Calculations on the cubic GaN(110)/cubic Ge(110) heterointerface with r²SCAN+rVV10 with HSE06 band edges yield a VBM of GaN relative to Ge of -2.43 eV and a CBM of GaN relative to Ge of -0.10 eV. With r²SCAN+rVV10 with HSE06 band edges, we obtain for a bilayer with WSi2N4 on top of MoxW1−xTe2 (x = 0.5) a CBM of WSi2N4 relative to Mo0.5W0.5Te2 of 0.600 eV.